First-principles data

r²SCAN+SOC run on Mo-Nb-Al compound MoNb2Al9 (Fmmm) finished: electronic density of states near the Fermi level (within about 0.4 eV) = 0.306 states/eV per atom